Relaxed structures from a DFT study of H2 adsorbed on 4H-SiC(0001), with one H on each top Si atom

They can include metastable forms and reference structures, such as a clean host or a free molecule. Learned potentials proposed many of the starting structures, and made any amorphous part.

A slab (C48H26Si48), relaxed in r2SCAN+rVV10 with the first 36 atoms held:
122
Lattice="10.6518 0 0 -5.3259 9.2248 0 0 0 28" pbc="T T F"
H 0 0 5
H 5.326 0 5
H 2.663 1.537 5
H 7.989 1.537 5
H 0 3.075 5
H 5.326 3.075 5
H -2.663 4.612 5
H 2.663 4.612 5
H 0 6.15 5
H 5.326 6.15 5
H -2.663 7.687 5
H 2.663 7.687 5
C 0 0 6.098
C 5.326 0 6.098
C 2.663 1.537 6.098
C 7.989 1.537 6.098
C 0 3.075 6.098
C 5.326 3.075 6.098
C -2.663 4.612 6.098
C 2.663 4.612 6.098
C 0 6.15 6.098
C 5.326 6.15 6.098
C -2.663 7.687 6.098
C 2.663 7.687 6.098
Si 3.551 0 6.729
Si 8.877 0 6.729
Si 0.888 1.537 6.729
Si 6.213 1.537 6.729
Si -1.775 3.075 6.729
Si 3.551 3.075 6.729
Si 0.888 4.612 6.729
Si 6.213 4.612 6.729
Si -1.775 6.15 6.729
Si 3.551 6.15 6.729
Si -4.438 7.687 6.729
Si 0.888 7.687 6.729
C 3.551 0 8.617
C 8.877 0 8.617
C 0.888 1.537 8.617
C 6.214 1.537 8.617
C -1.775 3.075 8.617
C 3.551 3.075 8.617
C 0.888 4.612 8.617
C 6.214 4.612 8.617
C -1.775 6.15 8.617
C 3.551 6.15 8.617
C -4.438 7.687 8.617
C 0.888 7.687 8.617
Si 0 0 9.246
Si 5.326 0 9.246
Si 2.663 1.537 9.246
Si 7.989 1.537 9.246
Si 0 3.075 9.246
Si 5.326 3.075 9.246
Si -2.663 4.612 9.246
Si 2.663 4.612 9.246
Si 0 6.15 9.246
Si 5.326 6.15 9.246
Si -2.663 7.687 9.246
Si 2.663 7.687 9.246
C 0 0 11.129
C 5.326 0 11.129
C 2.663 1.537 11.129
C 7.989 1.537 11.129
C 0 3.075 11.129
C 5.326 3.075 11.129
C -2.663 4.612 11.129
C 2.663 4.612 11.129
C 0 6.15 11.129
C 5.326 6.15 11.129
C -2.663 7.687 11.129
C 2.663 7.687 11.129
Si 1.776 0 11.764
Si 7.101 0 11.764
Si -0.887 1.537 11.764
Si 4.439 1.537 11.764
Si 1.776 3.075 11.764
Si 7.101 3.075 11.764
Si -0.888 4.612 11.763
Si 4.438 4.612 11.764
Si -3.55 6.15 11.764
Si 1.775 6.15 11.764
Si -0.887 7.687 11.764
Si 4.438 7.687 11.764
C 1.776 0 13.656
C 7.101 0 13.656
C -0.887 1.537 13.656
C 4.439 1.537 13.656
C 1.776 3.075 13.656
C 7.101 3.075 13.656
C -0.888 4.612 13.655
C 4.438 4.612 13.656
C -3.55 6.15 13.656
C 1.775 6.15 13.656
C -0.888 7.687 13.656
C 4.438 7.687 13.656
Si 0 0 14.273
Si 5.326 0 14.273
Si 2.663 1.537 14.273
Si 7.989 1.538 14.273
Si 0 3.075 14.272
Si 5.326 3.075 14.273
Si -2.663 4.612 14.272
Si 2.663 4.612 14.273
Si 0 6.15 14.272
Si 5.326 6.15 14.273
Si -2.663 7.687 14.273
Si 2.663 7.687 14.273
H 0 0 15.763
H 5.326 0 15.763
H 2.663 1.538 15.763
H 7.99 1.538 15.763
H 0 3.075 15.762
H 5.326 3.075 15.763
H -2.662 4.612 15.762
H 2.662 4.612 15.763
H 0 6.149 15.762
H 5.326 6.15 15.763
H -2.662 7.686 15.763
H 2.663 7.687 15.763
H -0.828 4.612 18.012
H -0.886 4.615 18.752

A slab (C48H26Si48), relaxed in r2SCAN+rVV10 with the first 36 atoms held:
122
Lattice="10.6518 0 0 -5.3259 9.2248 0 0 0 28" pbc="T T F"
H 0 0 5
H 5.326 0 5
H 2.663 1.537 5
H 7.989 1.537 5
H 0 3.075 5
H 5.326 3.075 5
H -2.663 4.612 5
H 2.663 4.612 5
H 0 6.15 5
H 5.326 6.15 5
H -2.663 7.687 5
H 2.663 7.687 5
C 0 0 6.098
C 5.326 0 6.098
C 2.663 1.537 6.098
C 7.989 1.537 6.098
C 0 3.075 6.098
C 5.326 3.075 6.098
C -2.663 4.612 6.098
C 2.663 4.612 6.098
C 0 6.15 6.098
C 5.326 6.15 6.098
C -2.663 7.687 6.098
C 2.663 7.687 6.098
Si 3.551 0 6.729
Si 8.877 0 6.729
Si 0.888 1.537 6.729
Si 6.213 1.537 6.729
Si -1.775 3.075 6.729
Si 3.551 3.075 6.729
Si 0.888 4.612 6.729
Si 6.213 4.612 6.729
Si -1.775 6.15 6.729
Si 3.551 6.15 6.729
Si -4.438 7.687 6.729
Si 0.888 7.687 6.729
C 3.551 0 8.617
C 8.877 0 8.617
C 0.888 1.537 8.617
C 6.214 1.537 8.617
C -1.775 3.075 8.617
C 3.551 3.075 8.617
C 0.888 4.612 8.617
C 6.214 4.612 8.617
C -1.775 6.15 8.617
C 3.551 6.15 8.617
C -4.438 7.687 8.617
C 0.888 7.687 8.617
Si 0 0 9.246
Si 5.326 0 9.246
Si 2.663 1.537 9.246
Si 7.989 1.537 9.246
Si 0 3.075 9.246
Si 5.326 3.075 9.246
Si -2.663 4.612 9.246
Si 2.663 4.612 9.246
Si 0 6.15 9.246
Si 5.326 6.15 9.246
Si -2.663 7.687 9.246
Si 2.663 7.687 9.246
C 0 0 11.129
C 5.326 0 11.129
C 2.663 1.537 11.129
C 7.989 1.537 11.129
C 0 3.075 11.129
C 5.326 3.075 11.129
C -2.663 4.612 11.129
C 2.663 4.612 11.129
C 0 6.15 11.129
C 5.326 6.15 11.129
C -2.663 7.687 11.129
C 2.663 7.687 11.129
Si 1.776 0 11.764
Si 7.101 0 11.764
Si -0.887 1.537 11.764
Si 4.439 1.537 11.764
Si 1.776 3.075 11.764
Si 7.101 3.075 11.764
Si -0.888 4.612 11.764
Si 4.438 4.612 11.764
Si -3.55 6.15 11.764
Si 1.775 6.15 11.764
Si -0.887 7.687 11.764
Si 4.438 7.687 11.763
C 1.776 0 13.656
C 7.101 0 13.656
C -0.887 1.537 13.656
C 4.439 1.537 13.656
C 1.776 3.075 13.656
C 7.101 3.075 13.656
C -0.887 4.612 13.656
C 4.438 4.612 13.656
C -3.55 6.15 13.656
C 1.775 6.15 13.656
C -0.888 7.687 13.656
C 4.438 7.687 13.655
Si 0 0 14.271
Si 5.326 0 14.273
Si 2.663 1.538 14.273
Si 7.989 1.537 14.273
Si 0 3.075 14.273
Si 5.326 3.075 14.273
Si -2.663 4.612 14.273
Si 2.663 4.612 14.273
Si 0 6.15 14.273
Si 5.326 6.15 14.273
Si -2.663 7.687 14.273
Si 2.663 7.687 14.272
H 0 0 15.762
H 5.327 0 15.763
H 2.663 1.537 15.763
H 7.99 1.537 15.763
H 0 3.075 15.763
H 5.326 3.075 15.763
H -2.663 4.613 15.763
H 2.664 4.613 15.763
H 0 6.15 15.763
H 5.326 6.15 15.762
H -2.664 7.687 15.763
H 2.664 7.688 15.763
H 4.607 7.789 18.093
H 4.617 7.412 18.733

A slab (C48H26Si48), relaxed in r2SCAN+rVV10 with the first 36 atoms held:
122
Lattice="10.6518 0 0 -5.3259 9.2248 0 0 0 28" pbc="T T F"
H 0 0 5
H 5.326 0 5
H 2.663 1.537 5
H 7.989 1.537 5
H 0 3.075 5
H 5.326 3.075 5
H -2.663 4.612 5
H 2.663 4.612 5
H 0 6.15 5
H 5.326 6.15 5
H -2.663 7.687 5
H 2.663 7.687 5
C 0 0 6.098
C 5.326 0 6.098
C 2.663 1.537 6.098
C 7.989 1.537 6.098
C 0 3.075 6.098
C 5.326 3.075 6.098
C -2.663 4.612 6.098
C 2.663 4.612 6.098
C 0 6.15 6.098
C 5.326 6.15 6.098
C -2.663 7.687 6.098
C 2.663 7.687 6.098
Si 3.551 0 6.729
Si 8.877 0 6.729
Si 0.888 1.537 6.729
Si 6.213 1.537 6.729
Si -1.775 3.075 6.729
Si 3.551 3.075 6.729
Si 0.888 4.612 6.729
Si 6.213 4.612 6.729
Si -1.775 6.15 6.729
Si 3.551 6.15 6.729
Si -4.438 7.687 6.729
Si 0.888 7.687 6.729
C 3.551 0 8.617
C 8.877 0 8.617
C 0.888 1.537 8.617
C 6.214 1.537 8.617
C -1.775 3.075 8.617
C 3.551 3.075 8.617
C 0.888 4.612 8.617
C 6.214 4.612 8.617
C -1.775 6.15 8.617
C 3.551 6.15 8.617
C -4.438 7.687 8.617
C 0.888 7.687 8.617
Si 0 0 9.246
Si 5.326 0 9.246
Si 2.663 1.537 9.246
Si 7.989 1.537 9.246
Si 0 3.075 9.246
Si 5.326 3.075 9.246
Si -2.663 4.612 9.246
Si 2.663 4.612 9.246
Si 0 6.15 9.246
Si 5.326 6.15 9.246
Si -2.663 7.687 9.246
Si 2.663 7.687 9.246
C 0 0 11.129
C 5.326 0 11.129
C 2.663 1.538 11.129
C 7.989 1.537 11.129
C 0 3.075 11.129
C 5.326 3.075 11.129
C -2.663 4.612 11.129
C 2.663 4.612 11.129
C 0 6.15 11.129
C 5.326 6.15 11.129
C -2.663 7.687 11.129
C 2.663 7.687 11.129
Si 1.776 0 11.763
Si 7.101 0 11.764
Si -0.887 1.538 11.763
Si 4.439 1.537 11.764
Si 1.776 3.075 11.764
Si 7.102 3.075 11.764
Si -0.888 4.612 11.764
Si 4.439 4.612 11.764
Si -3.55 6.15 11.764
Si 1.775 6.15 11.764
Si -0.887 7.687 11.764
Si 4.438 7.687 11.763
C 1.776 0 13.656
C 7.101 0 13.656
C -0.887 1.538 13.655
C 4.439 1.538 13.656
C 1.776 3.075 13.656
C 7.102 3.075 13.656
C -0.887 4.612 13.656
C 4.439 4.612 13.656
C -3.55 6.15 13.656
C 1.775 6.15 13.656
C -0.888 7.687 13.656
C 4.438 7.687 13.655
Si 0 0 14.271
Si 5.326 0 14.273
Si 2.663 1.538 14.273
Si 7.989 1.537 14.273
Si 0 3.075 14.272
Si 5.326 3.075 14.273
Si -2.663 4.612 14.273
Si 2.663 4.612 14.273
Si 0 6.15 14.273
Si 5.326 6.15 14.273
Si -2.663 7.687 14.273
Si 2.663 7.687 14.273
H 0.001 0 15.761
H 5.326 0 15.763
H 2.663 1.537 15.763
H 7.99 1.536 15.763
H 0 3.074 15.763
H 5.326 3.075 15.763
H -2.663 4.613 15.763
H 2.663 4.613 15.763
H 0 6.15 15.763
H 5.326 6.15 15.763
H -2.664 7.688 15.763
H 2.663 7.688 15.763
H 4.598 8.098 18.157
H 4.351 7.626 18.673
